Calculated properties

SiF$_2$ + Br⁺ + 2e⁻ channel in the electron ionization of gas-phase SiF$_2$Br by B2GP-PLYP-D3(BJ)//ωB97X-D3(BJ) (remark: not checked against measurements) => thermochemical threshold at 0 K 13.61 eV
the gas-phase dissociative electron attachment e⁻ + Ge(vinyl)2 → Ge(vinyl)⁻ + C2H3 by ωB97M-V//ωB97X-D3(BJ) (remark: not checked against measurements) => thermochemical threshold at 0 K 2.25 eV
gas-phase BF⁺ production via e⁻ + BF(NH$_3$) → BF⁺ + NH$_3$ + 2e⁻ by r2SCAN-D4//ωB97X-D3(BJ) (remark: not checked against measurements) => thermochemical threshold at 0 K 10.77 eV
gas-phase NO⁺ formation via e⁻ + Co(CO)$_2$(NO) → Co(CO)$_2$ + NO⁺ + 2e⁻ by CCSD(T)//ωB97X-D3(BJ) (remark: not checked against measurements; some of this molecule's thresholds have a large triples correction) => thermochemical threshold at 0 K 10.96 eV
dissociative electron capture by gaseous SeHI to give SeI + H⁻ by CCSD(T)//ωB97X-D3(BJ) (remark: not checked against measurements) => thermochemical threshold at 0 K 2.22 eV
the gas-phase dissociative electron attachment e⁻ + Mo(tBu)Cl5 → Mo(tBu)Cl4⁻ + Cl by B2GP-PLYP-D3(BJ)//ωB97X-D3(BJ) (remark: not checked against measurements; the neutral has a lower form) => thermochemical threshold at 0 K -1.82 eV
the gas-phase dissociative electron attachment e⁻ + CH2(SiH3)2 → CH2SiH3⁻ + SiH3, parent molecule: 1,3-disilapropane by ωB97M-V//ωB97X-D3(BJ) (remark: not checked against measurements) => thermochemical threshold at 0 K 2.75 eV
gas-phase dissociative ionization e⁻ + MoCp2(OMe) → MoCp2⁺ + OCH3 + 2 e⁻ by ωB97M-V//ωB97X-D3(BJ) (remark: not checked against measurements) => thermochemical threshold at 0 K 8.50 eV